Computed values

- AgFeSnSe4 [Imma], +1% biaxial strain in the (001) plane: HSEsol net magnetic moment 0.1 μB/atom
- CoFe6Ni7 [P4/mmm]: r2SCAN net magnetic moment 1.7 μB/atom
- Ba2CrNbO6 [Fm-3m], +1.6% uniaxial strain along [111]: HSE06 (remark: not the ground state) net magnetic moment 0.3 μB/atom
- HfNbMn2 [P4/mmm]: PBEsol net magnetic moment 0.1 μB/atom
- Fe2Pd3Ni [C2/m]: optB88-vdW net magnetic moment 1.3 μB/atom
- Dy2BiO2 [I4/mmm], at 5 GPa: PBEsol+SOC net magnetic moment 1.9 μB/atom
- Cr2TiNbN4 [Cm]: PBEsol net magnetic moment 0.0 μB/atom
- TaTi2O6 [P-31c]: PBEsol net magnetic moment 0.1 μB/atom